dhcp Al, +0.75% shear, axes [11̄00] and [112̄0] by DFT-r2SCAN → density of electronic states g(E) within roughly 0.2 eV on either side of the Fermi level 0.363 states/eV per atom, mean Fermi velocity ⟨vF⟩ 13.55 10⁵ m/s, strain energy per atom 0.193 meV atom⁻¹, shear stress component 0.426 GPa
IrCoCuAl (F4̄3m) by DFT-PBE → density of electronic states g(E) within roughly 0.2 eV on either side of the Fermi level 1.058 states/eV per atom, mean Fermi velocity ⟨vF⟩ 2.620 10⁵ m/s, electron spin polarization in an energy window around EF -66.23 %, highest spin moment of any atom 0.968 μB, direction-averaged ωp 4.790 eV, ρ0λ averaged over transport directions 8.836 10⁻¹⁶ Ω m²
NaCl-type SnP by DFT-PBE → density of electronic states g(E) within roughly 0.2 eV on either side of the Fermi level 0.340 states/eV per atom, mean Fermi velocity ⟨vF⟩ 13.21 10⁵ m/s
NbSe2, sheet, +2% uniaxial strain along a shortest lattice vector by GFN1-xTB (tight binding) (remark: doubtful: this method may have relaxed the cell to another structure than the given one) → density of electronic states g(E) within roughly 0.2 eV on either side of the Fermi level 1.102 states/eV per atom, strain energy per atom -13.13 meV atom⁻¹, uniaxial stress as force per unit width (positive for tension) 0.525 N/m
TaNbVC₂ (R3m), uniaxially strained by +1.5% along [0001] by DFT-r2SCAN → density of electronic states g(E) within roughly 0.2 eV on either side of the Fermi level 0.385 states/eV per atom, strain energy per atom 3.253 meV atom⁻¹, uniaxial stress σ (positive in tension) 5.685 GPa
NiSi2 (Fm-3m), +3% biaxial strain in the (110) plane, other dimensions held by DFT-PBEsol → density of electronic states g(E) within roughly 0.2 eV on either side of the Fermi level 0.317 states/eV per atom, mean Fermi velocity ⟨vF⟩ 6.744 10⁵ m/s, avg. in-plane stress (+ = tension) 9.123 GPa
TiNiGe2 (Pmn21) by AM05 → density of electronic states g(E) within roughly 0.2 eV on either side of the Fermi level 0.387 states/eV per atom
B2 RuGa (Pm-3m) by DFT (LDA) → density of electronic states g(E) within roughly 0.2 eV on either side of the Fermi level 0.840 states/eV per atom, mean Fermi velocity ⟨vF⟩ 5.106 10⁵ m/s
CoNiSi₄ (P4/mmm), +1% (001) biaxial strain by DFT (LDA) → density of electronic states g(E) within roughly 0.2 eV on either side of the Fermi level 0.183 states/eV per atom
HfTiGe₂Si₂ (F222) by DFT-PBE → density of electronic states g(E) within roughly 0.2 eV on either side of the Fermi level 0.357 states/eV per atom, VRH shear modulus G 93.57 GPa, modulus of elasticity (Hill average) 224.5 GPa
CoCu (Cmmm) by DFT-PBEsol → density of electronic states g(E) within roughly 0.2 eV on either side of the Fermi level 0.982 states/eV per atom, mean Fermi velocity ⟨vF⟩ 3.321 10⁵ m/s, electron spin polarization in an energy window around EF -66.90 %, highest spin moment of any atom 1.688 μB
BaSrSi4 (P2/m), +1.5% biaxial strain in the (010) plane, other dimensions held by DFT-PBEsol → density of electronic states g(E) within roughly 0.2 eV on either side of the Fermi level 0.270 states/eV per atom, strain energy per atom 4.085 meV atom⁻¹, avg. in-plane stress (+ = tension) 1.850 GPa
Sn₂HF (P4̄m2), at 6 GPa by DFT (LDA) → density of electronic states g(E) within roughly 0.2 eV on either side of the Fermi level 0.324 states/eV per atom
ordered TiS₀.₅Se₁.₅, atomically thin sheet, uniaxial strain εyy = +1.5%, y in-plane and ⊥ shortest lattice vector by DFT-PBEsol (remark: doubtful) → density of electronic states g(E) within roughly 0.2 eV on either side of the Fermi level 0.224 states/eV per atom
ReMoS2Te2 (P3m1) by PBE+D3(BJ) → density of electronic states g(E) within roughly 0.2 eV on either side of the Fermi level 0.425 states/eV per atom
Sc₂AlGaP₄ (P4/mmm) by MS2 → density of electronic states g(E) within roughly 0.2 eV on either side of the Fermi level 0.250 states/eV per atom
rock-salt CdTe (Fm3̄m), in the unit cell of HgTe by DFT-PBE → density of electronic states g(E) within roughly 0.2 eV on either side of the Fermi level 0.446 states/eV per atom, mean Fermi velocity ⟨vF⟩ 5.255 10⁵ m/s
Ba₂PbSnO₆ (P4/mmm), uniaxially strained by -0.75% along [100] by DFT-PBE (remark: doubtful) → density of electronic states g(E) within roughly 0.2 eV on either side of the Fermi level 0.052 states/eV per atom
W₃Cu₂Al₄ (C222) by DFT-PBE → density of electronic states g(E) within roughly 0.2 eV on either side of the Fermi level 0.738 states/eV per atom
ordered Si₀.₅Ge₀.₅ (I4̄m2), in the unit cell of SiSn by DFT-PBE → density of electronic states g(E) within roughly 0.2 eV on either side of the Fermi level 0.460 states/eV per atom, mean Fermi velocity ⟨vF⟩ 11.64 10⁵ m/s
ordered W₀.₅Mo₀.₅N (Imm2), -0.8% (010) biaxial strain by DFT-PBEsol → density of electronic states g(E) within roughly 0.2 eV on either side of the Fermi level 0.422 states/eV per atom, strain energy per atom 3.133 meV atom⁻¹, avg. in-plane stress (+ = tension) -6.137 GPa
TiCu (P6̄m2) by WC → density of electronic states g(E) within roughly 0.2 eV on either side of the Fermi level 1.084 states/eV per atom, mean Fermi velocity ⟨vF⟩ 2.898 10⁵ m/s
WMoNi₅Ir (Amm2) by BLYP → density of electronic states g(E) within roughly 0.2 eV on either side of the Fermi level 0.788 states/eV per atom
InGaTe₃ (C2/m) by DFT-PBEsol (remark: doubtful) → density of electronic states g(E) within roughly 0.2 eV on either side of the Fermi level 0.205 states/eV per atom
Zr₂NbGe₆ (C222) by DFT (LDA) → density of electronic states g(E) within roughly 0.2 eV on either side of the Fermi level 0.298 states/eV per atom
VRuSi (P31m) by r2SCAN+rVV10 (remark: doubtful: the average over energy may be far from the value at the Fermi level itself, and can even change the other way) → density of electronic states g(E) within roughly 0.2 eV on either side of the Fermi level 1.031 states/eV per atom
ZrNbSiN (R3m) by DFT-r2SCAN → density of electronic states g(E) within roughly 0.2 eV on either side of the Fermi level 0.241 states/eV per atom, mean Fermi velocity ⟨vF⟩ 3.729 10⁵ m/s
YMn2Ge2C (P4/mmm), +1.5% shear strain between [100] and [001] by DFT-PBE → density of electronic states g(E) within roughly 0.2 eV on either side of the Fermi level 0.636 states/eV per atom, electron spin polarization in an energy window around EF -21.96 %, highest spin moment of any atom 0.631 μB, strain energy per atom 0.782 meV atom⁻¹, shear stress component 1.188 GPa
CaBe2Ge2-type SrPd₂Sb₂, in the unit cell of LaPd₂Sb₂ by DFT-r2SCAN → density of electronic states g(E) within roughly 0.2 eV on either side of the Fermi level 0.439 states/eV per atom
Ca₂CdZnSe₄ (P4/mmm) by AM05 (remark: doubtful) → density of electronic states g(E) within roughly 0.2 eV on either side of the Fermi level 0.129 states/eV per atom
Y₂Ti₂O₃S₃ (P4̄m2) by DFT (LDA) → density of electronic states g(E) within roughly 0.2 eV on either side of the Fermi level 0.630 states/eV per atom, highest spin moment of any atom 0.000 μB
LaPd₂Ge₂ (I4/mmm), uniaxially strained by +1% along [100] by DFT-r2SCAN → density of electronic states g(E) within roughly 0.2 eV on either side of the Fermi level 0.505 states/eV per atom, strain energy per atom 0.635 meV atom⁻¹, uniaxial stress σ (positive in tension) 1.187 GPa